DFT results

We ran rev-vdW-DF2 on Fe₃(CO)₉S₂ in the solid state (molecular crystal in the P1̄ structure, primitive cell of 2 formula units) and found that its mean Fe-C bond length is 1.776 Å, its mean Fe-S bond length is 2.239 Å, its mean bridged Fe-Fe distance is 2.593 Å, its shortest intermolecular O-C contact is 3.16 Å, its shortest intermolecular S-O contact is 3.35 Å and its shortest intermolecular O-O contact is 2.99 Å.
We ran rev-vdW-DF2 on solid Fe(C15H19)2 (C15H19 has SMILES CC(C)c1c[c-](C(C)C)c2ccccc12) (molecular crystal in the P21/c structure, primitive cell of 4 formula units) and found that its mean Fe-C bond length is 2.068 Å, its shortest intermolecular H-H contact is 1.90 Å, its shortest intermolecular C-H contact is 2.70 Å and its shortest intermolecular C-C contact is 3.62 Å.